Simulation summary

ZrHfO in P2_1/c, no. 14; HSEsol; N(E) within ~0.4 eV of EF: 0.251 states/eV per atom
VMo4GeSi2 in C2/c, Zn substituting for Ge, 1 in 4; r2SCAN+SOC; N(E) within ~0.4 eV of EF: 0.579 states/eV per atom
Ag2Pt3Ti in P2/m, no. 10; HSE; N(E) within ~0.4 eV of EF: 0.320 states/eV per atom
MoTiCN in P3, no. 143; HSE03; N(E) within ~0.4 eV of EF: 0.310 states/eV per atom
Ir3Si2 in P-3m1, no. 164, copper dopant on an iridium site (CuIr) (11-fold site), 1 in 18; BEEF-vdW; N(E) within ~0.4 eV of EF: 0.244 states/eV per atom
ordered LaAs0.5Sb0.5 in P6_3/mmc, no. 194, neutral missing lanthanum atom (VLa), 32-atom cell; HSE; N(E) within ~0.4 eV of EF: 0.297 states/eV per atom
Nb5W4Al in P4/mmm; optPBE-vdW; N(E) within ~0.4 eV of EF: 0.646 states/eV per atom
Ir6YGe3Si in P-6m2, no. 187; r2SCAN-L; N(E) within ~0.4 eV of EF: 0.363 states/eV per atom
Ga2ZnMgSr in I-4m2, no. 119; HSE; N(E) within ~0.4 eV of EF: 0.365 states/eV per atom
Ti4As3 in I-43d, no. 220; r²SCAN; N(E) within ~0.4 eV of EF: 0.772 states/eV per atom
Au2RhY in I4/mmm, no. 139, neutral gold-on-rhodium antisite (AuRh), 36-atom cell; N12; N(E) within ~0.4 eV of EF: 0.325 states/eV per atom
BaNi3Zn2 in P6/mmm; GGA-PBEsol; N(E) within ~0.4 eV of EF: 0.513 states/eV per atom; shear modulus (VRH average): 49.77 GPa; VRH-averaged elastic modulus E: 128.1 GPa; elastic constant C11: 153.9 GPa; elastic constant C12: 62.80 GPa; elastic constant C13: 70.50 GPa
Sn2Zn13Pt20Mg5 in P1, no. 1, far pair; optB88-vdW; N(E) within ~0.4 eV of EF: 0.224 states/eV per atom
OsKOBr4, free-standing 2D crystal; r²SCAN; N(E) within ~0.4 eV of EF: 0.628 states/eV per atom
AuPd8Ca3 in Cm, no. 8, neutral missing palladium atom (VPd) (site 1 of 4), 36-atom cell; r2SCAN+SOC; N(E) within ~0.4 eV of EF: 0.548 states/eV per atom
Sc4S in R-3m, no. 166; HSE; N(E) within ~0.4 eV of EF: 0.962 states/eV per atom